Crystal, System, Theory, Remark, Result
mono-H-terminated Si(100)-(2×1) (one H bonded to each dimer atom), "etch step F2(g) → 2 F (together on a further Si), with the surface's Si-Si and Si-H parted (the first reaction of F2 near the Si-Si dimer bond of (*Si)2(*SiH)SiF), lateral cell area of 1.18 nm²", r²SCAN+rVV10, -, zero-point energy change upon adsorption prior to reaction 0.01 eV
bare iridium (111) facet, "etch step CHF3(g) → CHF2 (on 1 Ir) + F (on 1 Ir) (CHF3 breaking its C-F bond), lateral cell area of 1.02 nm²", r²SCAN+rVV10, -, "zero-point energy change upon adsorption prior to reaction 0.01 eV; reaction ZPE change, ΔZPE_rxn (product minus separated reactants) -0.04 eV"
α-cristobalite SiO2(101) terminated by 4.9 non-geminal single silanol groups per nm², "reaction O-Si(SiCl3)Cl2* + NH3 → O-Si(SiCl3)Cl(NH2)* + HCl (co-reactant's ligand exchange; following O-H* + Si2Cl6 → O-Si(SiCl3)Cl2* + HCl; the grafted Si is bonded to one O of the surface; SiCl3 = trichlorosilyl), 1.63 nm² slab cell", r²SCAN+rVV10, -, "ZPE shift of the initial-state adsorption energy (before reaction) 0.18 eV; change in the reaction energy on including ZPE, for separated reactants going to separated products -0.04 eV"
δ-ZnCl2(100), "ligand transfer Cl* + H(Me2amd) → Me2amd* + HCl (Me2amd = N,N'-dimethylacetamidinate), which hands Me2amd to a top Zn atom (originally bonded to 4 Cl), 1.82 nm² cell", r²SCAN+rVV10, -, zero-point energy change upon adsorption prior to reaction 0.05 eV
clean anatase TiO2 (101) slab, "etch step CCl4(g) → CCl3 (near the surface, with no covalent bond to it) + Cl (on 1 Ti), where the CCl3 is held as a cation (CCl4 breaking its C-Cl bond), lateral cell area of 1.16 nm²", r²SCAN+rVV10, -, "zero-point energy change upon adsorption prior to reaction 0.02 eV; reaction ZPE change, ΔZPE_rxn (product minus separated reactants) 0.01 eV"
"clean GaN(10-10), strained by −3.0% in its plane", "reaction Ga(CH3)3(g) → Ga(CH3)2* + CH3* (dissociative adsorption; Ga(CH3)2 goes to the N atom and CH3 to the Ga atom) at two bonded surface atoms (bare Ga and bare N), 1.24 nm² cell", r²SCAN+rVV10, -, ZPE shift of the initial-state adsorption energy (before reaction) 0.05 eV; difference in zero-point energy between the product and the separated reactants (product minus reactants) 0.07 eV
otherwise H-covered Ge(110), "reaction Al(CH3)3(g) → Al(CH3)2* + CH3* (dissociative adsorption) at two bonded surface atoms (bare Ge and bare Ge), 1.36 nm² cell", r²SCAN+rVV10, -, ZPE shift of the initial-state adsorption energy (before reaction) 0.01 eV; difference in zero-point energy between the product and the separated reactants (product minus reactants) 0.06 eV
"(0001) surface of fluorinated α-Al2O3, 10.2 F atoms/nm²", "ligand transfer F* + Al(CH3)3 → CH3* + AlF(CH3)2, which hands CH3 to a top Al atom (originally bonded to 2 O and 2 F), lateral cell area of 1.37 nm²", r²SCAN+rVV10, the starting site has a lower form, "zero-point energy change upon adsorption prior to reaction 0.1 eV; zero-point correction to ΔEr, non-interacting reactants to non-interacting products 0.01 eV"
clean m-HfO2(-111), "etch step Br2(g) → Br (on 1 Hf and 1 O) + Br (on 2 Hf) (Br2 breaking its Br-Br bond), lateral cell area of 1.31 nm²", r²SCAN+rVV10, -, "zero-point energy change upon adsorption prior to reaction 0.02 eV; reaction ZPE change, ΔZPE_rxn (product minus separated reactants) 0.02 eV"
"H-covered Si(110) surface, apart from the reacting sites", "reaction GeCl2(g) → GeCl2* (addition to dangling bonds; the Ge atom bridges the two sites) at two bonded surface atoms (bare Ge and bare Ge), 1.25 nm² slab cell", r²SCAN+rVV10, one of the step's bonds has already formed, ZPE shift of the initial-state adsorption energy (before reaction) 0.02 eV
F-terminated β-Ga2O3(010) (11.6 F/nm²), "ligand transfer F* + Zn(C2H5)2 → C2H5* + ZnF(C2H5), which hands C2H5 to a top Ga atom (originally bonded to 3 F and 2 O), lateral cell area of 1.37 nm²", r²SCAN+rVV10, "its electronic state is in doubt; the surface is metastable, as it has a lower form", zero-point energy change upon adsorption prior to reaction 0 eV
bare amorphous InGaZnO4 surface, "etch step *GaCl2 + *O + HCl(g) → *GaCl2-Cl + *O-H (HCl splitting its H-Cl bond; once the site has reacted with 2 HCl), lateral cell area of 1.16 nm²", r²SCAN+rVV10, one patch of a glass that a learned potential made, zero-point energy change upon adsorption prior to reaction 0.05 eV
uncovered Ru(0001) surface, "reaction Hf(NMe2)4 → Hf(NMe2)3* + NMe2* (dissociative adsorption), 1.01 nm² slab cell", r²SCAN+rVV10, -, ZPE shift of the initial-state adsorption energy (before reaction) 0.00 eV; difference in zero-point energy between the product and the separated reactants (product minus reactants) 0.00 eV
uncovered Ni(111) surface, "reaction MoO2Cl2 → MoO2Cl* + Cl* (dissociative adsorption), 0.83 nm² slab cell", r²SCAN+rVV10, a more strongly bound state lies off this path, ZPE shift of the initial-state adsorption energy (before reaction) -0.01 eV
NiCl2 (10-14), "ligand transfer Cl* + Zn(C2H5)2 → C2H5* + ZnCl(C2H5), which hands C2H5 to a top Ni atom (originally bonded to 5 Cl), lateral cell area of 1.44 nm²", r²SCAN+rVV10, -, zero-point energy change upon adsorption prior to reaction 0 eV
bare rutile SnO2(110), "reaction HfCl4 → HfCl3* + Cl* (dissociative adsorption), 1.29 nm² slab cell", r²SCAN+rVV10, sensitive to the slab's thickness, ZPE shift of the initial-state adsorption energy (before reaction) 0.04 eV; difference in zero-point energy between the product and the separated reactants (product minus reactants) 0.04 eV
otherwise H-terminated 4H-SiC(000-1), "reaction BH3(g) → BH2* + H* (dissociative adsorption) at two neighbouring top atoms (bare C and bare C), 0.98 nm² slab cell", r²SCAN+rVV10, -, ZPE shift of the initial-state adsorption energy (before reaction) 0.07 eV; difference in zero-point energy between the product and the separated reactants (product minus reactants) 0.18 eV
bare monoclinic ZrO2(-111), "reaction MoO2Cl2 → MoO2Cl* + Cl* (dissociative adsorption), 1.33 nm² slab cell", r²SCAN+rVV10, -, ZPE shift of the initial-state adsorption energy (before reaction) 0.05 eV; difference in zero-point energy between the product and the separated reactants (product minus reactants) 0.05 eV
OH-terminated amorphous Ta2O5 (4.7 OH/nm²), "reaction O-H* + ZrCp(NMe2)3 → O-Zr(C5H5)(NMe2)2* + HNMe2 (first ligand exchange), 1.27 nm² slab cell", r²SCAN+rVV10, one patch of a glass that a learned potential made, "ZPE shift of the initial-state adsorption energy (before reaction) 0.03 eV; change in the reaction energy on including ZPE, for separated reactants going to separated products 0.06 eV"
amorphous Si3N4 with 4.3 NH2 and 4.3 NH per nm², "etch step (*N)2(*NH)Si(NH2) + HF(g) → (*N)2(*NH)SiF + NH3(g) (HF replacing NH2), at the Si that starts bonded to N at 1.71, N at 1.71, N at 1.81 and N at 1.85 Å, whose 1.71 Å bond breaks, 1.16 nm² cell", r²SCAN+rVV10, "one patch of a glass that a learned potential made; one site of one small amorphous model; the surface is metastable, as it has a lower form", zero-point energy term in the adsorption energy of the pre-reaction complex 0.1 eV
clean GaAs(110), "reaction Mg(C5H5)2(g) → MgC5H5* + C5H5* (dissociative adsorption; MgC5H5 goes to the As atom and C5H5 to the Ga atom) at two bonded surface atoms (bare Ga and bare As), 1.35 nm² cell", r²SCAN+rVV10, -, ZPE shift of the initial-state adsorption energy (before reaction) 0.01 eV; difference in zero-point energy between the product and the separated reactants (product minus reactants) -0.01 eV
AlN(10-10) with each surface Al terminated by one F and each surface N by one H, "etch step *AlF + HF(g) → *AlF-F + H (on 1 N) (HF splitting its H-F bond), periodic slab with a lateral area of 0.93 nm²", r²SCAN+rVV10, -, zero-point energy term in the adsorption energy of the pre-reaction complex 0.07 eV; ΔE_ZPE for forming the product from the separated reactants 0.10 eV
fluorinated wurtzite ZnO (10-10) surface with an F coverage of 11.9 nm⁻², "ligand transfer F* + TiCl4 → Cl* + TiFCl3, which hands Cl to a top Zn atom (originally bonded to 4 F and 1 O), lateral cell area of 1.34 nm²", r²SCAN+rVV10, "a ligand has nearly transferred in the adsorbed state; the surface is metastable, as it has a lower form", zero-point energy change upon adsorption prior to reaction 0.06 eV
hydroxylated hexagonal La2O3(0001) surface with 10.0 OH/nm², "reaction O-Hf(NMe2)3* + H2O → O-Hf(NMe2)2(OH)* + HNMe2 (co-reactant's ligand exchange; following O-H* + Hf(NMe2)4 → O-Hf(NMe2)3* + HNMe2; the grafted Hf is bonded to one O and two OH of the surface), 1.20 nm² slab cell", r²SCAN+rVV10, -, "ZPE shift of the initial-state adsorption energy (before reaction) 0.08 eV; change in the reaction energy on including ZPE, for separated reactants going to separated products 0.08 eV"
clean (100) surface of TiN, "reaction HfCp(NMe2)3 → Hf(C5H5)(NMe2)2* + NMe2* (dissociative adsorption), 1.16 nm² slab cell", r²SCAN+rVV10, its electronic state is in doubt, ZPE shift of the initial-state adsorption energy (before reaction) 0.05 eV; difference in zero-point energy between the product and the separated reactants (product minus reactants) 0.00 eV
CuCl (110), "ligand transfer Cl* + CF3COOH → CF3COO* + HCl, which hands CF3COO to a top Cu atom (originally bonded to 3 Cl), lateral cell area of 1.60 nm²", r²SCAN+rVV10, "the whole slab distorted, so it may not be the real surface", zero-point energy change upon adsorption prior to reaction 0.01 eV